First-principles data

[ωB97M-V//PBE0-D3(BJ)] the gas-phase reaction ScCp3 → ScCp2 + Cp (remark: not checked against measurements): bond dissociation enthalpy at 298 K = 296.8 kJ/mol, Gibbs energy of reaction at 298 K and 1 bar = 227 kJ/mol, Gibbs energy of reaction at 500 K and 1 bar = 182 kJ/mol, Gibbs energy of reaction at 700 K and 1 bar = 139 kJ/mol
[DFT-HSE06] baddeleyite-type hafnium oxide, F at the O position (F_O), charge 0, spin 1/2, on the O site with 3 Hf at a mean 2.08 Å, about C1 symmetry, nucleus: Hf with 7 O at 2.05 to 2.24 Å, 3.38 Å from the atom with the most spin: net spin on the atom (in its Voronoi cell) = 0.029 electrons, net s spin on the atom (in its PAW sphere) = 0.001 electrons, net d spin on the atom (in its PAW sphere) = 0.028 electrons
[r²SCAN-D4//ωB97X-D3(BJ)] gaseous TiO, name: titanium monoxide: adiabatic ionization energy = 7.02 eV
[B2GP-PLYP-D3(BJ)//ωB97X-D3(BJ)] the gas-phase dissociative electron attachment e⁻ + RuCpMe → RuCp + CH3⁻ (remark: not checked against measurements): thermochemical threshold energy at 0 K = 3.01 eV